| Compound | Symmetry | System | Theory | Remark | Result | experiment |
|---|---|---|---|---|---|---|
| Ca3Be2Cu2As4 | P-3m1 | - | DFT (PBEsol) | - | average volume per atom 18.6 Å³/atom | - |
| AgCu3 | Pmmm | - | DFT (PBEsol) | - | electronic DOS in a window of about ±0.2 eV centered on the Fermi energy 0.306 states/eV per atom; direction-averaged Drude plasma frequency 8.451 eV; direction-averaged ρλ 7.619 10⁻¹⁶ Ω m² | - |
| SrMgZn2 | Amm2 | - | HSE06 hybrid DFT | - | electronic DOS in a window of about ±0.2 eV centered on the Fermi energy 0.426 states/eV per atom; mean magnitude of the group velocity on the Fermi surface 6.962 10⁵ m/s | - |
| NbWSSe3 | P3m1 | +0.8% biaxial strain in the (0001) plane | HSE06+D3(BJ) | - | average volume per atom 19.3 Å³/atom | - |
| Ca4Cu3AuGa2 | Cm | - | r2SCAN meta-GGA | - | average volume per atom 21.1 Å³/atom | - |
| Ta4NiAl | I422 | - | HSE06 hybrid DFT | without LO-TO splitting | top zone-centre optical mode 422 cm^-1 | - |
| Ba3LaO4 | C2/m | - | DFT-LDA | doubtful: it includes the strain energy of another functional's geometry | formation energy per atom -3.01 eV per atom | - |
| Y2SbSe | C2/m | - | r2SCAN meta-GGA | - | average volume per atom 27.1 Å³/atom | - |
| K4IClBr2 | I-4 | - | DFT (PBEsol) | without LO-TO splitting | top zone-centre optical mode 144 cm^-1 | - |
| MgY2Ag | P4/mmm | - | PET-MAD-S 1.6 (machine-learned potential) | without LO-TO splitting | top zone-centre optical mode 224 cm^-1 | - |
| Ca3GaO | Pm-3m | +1.6% biaxial strain in the (001) plane, other dimensions held | r2SCAN meta-GGA | doubtful | softest optical mode frequency at q = 0 (negative if unstable) 97.99 cm^-1 | - |
| Zr2MnVPt4 | Cmmm | - | r2SCAN meta-GGA | - | density 13.46 g/cm³; average distance from each atom to its closest neighbor 2.834 Å; lattice parameter a 5.814 Å; lattice parameter b 7.844 Å; cell parameter along the c axis 5.780 Å; average distance from the Zr site to its 12 nearest neighbors 2.857 Å | - |
| Y3Au3Ag3AlGa2 | Imm2 | - | PET-OMat-S (machine-learned potential) | - | average volume per atom 19.9 Å³/atom | - |
| LiBa2TiO6 | Fm-3m | - | HSE06 hybrid DFT | - | magnetic moment 0.30 μB/atom | - |
| GeSe | P3m1 | - | r2SCAN+rVV10 | - | lattice parameter a 3.654 Å; cell parameter along the c axis 4.567 Å; density 4.766 g/cm³; average distance from each atom to its closest neighbor 2.547 Å | GeSe (Pnma): density = 5.6 g/cm³ |
| SnGe4Pb7 | P3m1 | - | DFT-LDA | - | average volume per atom 26.0 Å³/atom | - |